First-principles data

[r²SCAN+U] Cu2NiCl6 (C2/m, No. 12): E(lowest collinear) − E(spin spiral) = 1.6 meV per magnetic atom, twist rate of the spin spiral = 168 ° per nm, spin-spiral wavelength λ = 21 angstrom, spin-spiral turn angle between the closest neighbors that turn, measured from collinear alignment = 56 deg
[r²SCAN] Ca2Mn2P3H (Cmcm, No. 63): E(lowest collinear) − E(spin spiral) = 16.8 meV per magnetic atom, twist rate of the spin spiral = 268 ° per nm, spin-spiral wavelength λ = 13 angstrom, spin-spiral turn angle between the closest neighbors that turn, measured from collinear alignment = 62 deg
[r²SCAN] LiMnP (R-3m, No. 166): E(lowest collinear) − E(spin spiral) = 3.2 meV per magnetic atom, twist rate of the spin spiral = 339 ° per nm, spin-spiral wavelength λ = 11 angstrom, spin-spiral turn angle between the closest neighbors that turn, measured from collinear alignment = 69 deg
[r²SCAN+U] Ti3O5 (Cmc21): E(lowest collinear) − E(spin spiral) = 0.0 meV per magnetic atom, twist rate of the spin spiral = 0 ° per nm, spin-spiral turn angle between the closest neighbors that turn, measured from collinear alignment = 0.00 deg